intermetallic Sc3TaCo4 (space group Im-3m) by PBE => density 7.62 g/cm³, energy above competing phases 21 meV/atom, cohesive energy 5.39 eV/atom, states at Fermi level 0.46 per eV per atom
BaIrN (space group P63/mmc) by r2SCAN+rVV10 => energy of formation -0.7 eV/atom